compound & case & method & remark & C_Q(⁹¹Zr) [MHz] \\
\hline
m-ZrO2 & Cl_O–Ta_Zr center, charge 0, spin 1, on the O site with 3 Zr at a mean 2.09 Å, about C1 symmetry, nucleus: Zr with 6 O at 2.03 to 2.26 Å and 1 Cl at 2.61 Å, 3.63 Å from the atom with the most spin & r2SCAN on HSE06 geometries & not checked against measurements; the sign means little, as η is near 1 & -35.9 \\